DFT results

HfSnO4 in #11 by PBEsol → ⟨d_NN⟩ (Sn site, 5-fold coordination) 2.013 Å
MgRuSn2O6 in C2/m by PBEsol → ⟨d_NN⟩ (Sn site, 5-fold coordination) 2.196 Å